DFT results

Task: estimate the rev-vdW-DF2 result for the band of the rock of CH3 bonded to C (2 modes per cell) at the reacting site after the step O-H* + Ru(EtCp)(dmpd) → O-Ru(EtCp)* + Hdmpd (dmpd = 2,4-dimethylpentadienyl) on α-cristobalite SiO2(101) with 4.9 single silanols per nm² (1.6 nm² cell) (remark: not checked against measurements; the product may have lower forms).
Answer: absolute IR intensity A per cell (E-field perpendicular to the surface) 1.4 km/mol

Q: What does r²SCAN+rVV10 give for the band of the antisymmetric N-H stretch of hydrogen-bonded NH2 bonded to Si (the higher in wavenumber of 2 such; one mode per cell) at the reacting site after the step N-MoF5* + N2H4 → N-MoF4(NHNH2)* + HF (earlier: MoF6 binds at N-H and loses F as HF; one surface proton had also moved) on β-Si3N4(0001) with 6.0 NH2 and 6.0 NH per nm² (1.5 nm² cell) (remark: not checked against measurements; the product may have lower forms)?
A: The absolute IR intensity A per cell (E-field perpendicular to the surface) is 4.6 km/mol.

Task: estimate the PBEsol result for the band of the wag of NH2 bonded to Si (one mode per cell) at the reacting site after the step NH3(g) → NH2* + H* (at the two atoms of one dimer (bare Si and bare Si)) on clean Si(001)-(2×1) surface (2.4 nm² cell) (remark: not checked against measurements; the product may have lower forms).
Answer: absolute IR intensity A per cell (E-field perpendicular to the surface) 0.1 km/mol

Task: estimate the PBEsol result for the band of the O-H stretch of OH bonded to Al (one mode per cell) at the reacting site before the step O-H* + SiMe3(NMe2) → O-SiMe3* + HNMe2 on amorphous Al<sub>2</sub>O<sub>3</sub> with a surface OH density of 7.2 nm⁻² (1.1 nm² cell) (remark: not checked against measurements; one small patch, and a learned potential made the glass).
Answer: absolute IR intensity A per cell (E-field perpendicular to the surface) 6.2 km/mol

Q: What does r²SCAN+rVV10 give for the band of the rock of NH2 bonded to two Ru (one mode per cell) at the reacting site after the step NH3 → NH2* + H* (NH3 dissociates at a bond to H) on bare Ru(0001) (1.0 nm² cell) (remark: not checked against measurements; the product may have lower forms)?
A: The absolute IR intensity A per cell (E-field perpendicular to the surface) is 0.0 km/mol.

Q: What does rev-vdW-DF2 give for the band of the antisymmetric Hf-O stretch of OH bonded to two Hf (mixed with the skeletal bend at Hf bonded to N and six O; 4 modes per cell) on aminated monoclinic HfO2(001), with 3.8 bridging NH2 and 3.8 bridging OH per nm² (1.1 nm² cell) (remark: not checked against measurements; less sure, as it couples to atoms that were held)?
A: The absolute IR intensity A per cell (E-field perpendicular to the surface) is 2.9 km/mol.

Q: What does PBEsol give for the band of the rock of CH3 bonded to N (mixed with the antisymmetric deformation of CH3 bonded to N; the highest in wavenumber of 3 such; 3 modes per cell) at the reacting site after the step Si-H* + Hf(NMe2)4 → Si-Hf(NMe2)3* + HNMe2 on H-saturated Si<sub>0.5</sub>Ge<sub>0.5</sub>(100)-(2×1) with one H per dimerized surface atom (1.2 nm² cell) (remark: not checked against measurements; one random arrangement of the alloy; the product may have lower forms; rough, from few k-points)?
A: The IR band intensity per simulation cell (sum over both field directions parallel to the surface) is 150 km/mol.

Q: What does PBEsol give for the band of the rock of NH2 bonded to Al (mixed with the wag of NH2 bonded to Al; bend of NH bonded to Al and Hf; the lower in wavenumber of 2 such; one mode per cell) at the reacting site after the step N-H* + Hf(NMe2)4 → N-Hf(NMe2)3* + HNMe2 on (NH<sub>2</sub> + H)/AlN(10-10) at full coverage (one NH<sub>2</sub> atop each surface Al, one H atop each surface N) (0.9 nm² cell) (remark: not checked against measurements; the product may have lower forms; less sure, as it couples to atoms that were held; rough, from few k-points)?
A: The IR band intensity per simulation cell (sum over both field directions parallel to the surface) is 73 km/mol.

Q: What does r²SCAN+rVV10 give for the band of the bend of GeH bonded to two Ge (the higher in wavenumber of 2 such; one mode per cell) at the reacting site after the step H* + H* → H2(g) (with both atoms from the first of two neighbouring top atoms that aren't dimerised (GeH-H and GeH-H); each site atom also has an outer H) on hydrogen-terminated Ge(001) 2×1 surface (2.6 nm² cell) (remark: not checked against measurements; this method's intensities are noisy on Si and Ge, and weak ones by twofold or more; the product may have lower forms)?
A: The absolute IR intensity A per cell (E-field perpendicular to the surface) is 0.0 km/mol.

Q: What does PBEsol give for the band of the bend of OH bonded to two Zr (the highest in wavenumber of 4 such; one mode per cell) at the reacting site after the step O-H* + MoO2Cl2 → O-MoO2Cl* + HCl on hydroxylated monoclinic ZrO<sub>2</sub>(-111) slab carrying 4.5 bridging OH groups per square nanometer (1.3 nm² cell) (remark: not checked against measurements; the product may have lower forms)?
A: The absolute IR intensity A per cell (E-field perpendicular to the surface) is 0.0 km/mol.

Task: estimate the PBEsol result for the band of the rock of CH3 bonded to Si (the 3rd highest in wavenumber of 3 such; one mode per cell) at the reacting site after the step Si-H* + SiMe3(NMe2) → Si-SiMe3* + HNMe2 on H-terminated 4H-SiC(0001) (one H per surface Si atom) (1.0 nm² cell) (remark: not checked against measurements; the product may have lower forms).
Answer: absolute IR intensity A per cell (E-field perpendicular to the surface) 0.1 km/mol

Q: What does PBEsol give for the band of the O-H stretch of hydrogen-bonded OH bonded to three Mg (2 modes per cell) at the reacting site after the step O-H* + MoO2Cl2 → O-MoO2Cl* + HCl on hydroxylated MgO(111), with 13.1 bridging OH per nm² (0.9 nm² cell) (remark: not checked against measurements; the product may have lower forms)?
A: The absolute IR intensity A per cell (E-field perpendicular to the surface) is 42 km/mol.

Task: estimate the rev-vdW-DF2 result for the band of the torsion of SH bonded to Zn (mixed with the torsion of SH2 bonded to Zn; the lower in wavenumber of 2 such; one mode per cell) on sphalerite-type ZnS(110) with a 2:1 mix of molecular and dissociated (SH + H) H<sub>2</sub>S, totaling one molecule per surface Zn (1.2 nm² cell) (remark: not checked against measurements).
Answer: absolute IR intensity A per cell (E-field perpendicular to the surface) 0.0 km/mol

Q: What does PBEsol give for the band of the bend of SiH bonded to two Cl and Si (the higher in wavenumber of 2 such; one mode per cell) at the reacting site after the step SiH2Cl2(g) → SiHCl2* + H* (at the two atoms of one dimer (bare Si and bare Si)) on clean Si0.75Ge0.25(001)-2×1 (2.4 nm² cell) (remark: not checked against measurements; the product may have lower forms)?
A: The absolute IR intensity A per cell (E-field perpendicular to the surface) is 0.1 km/mol.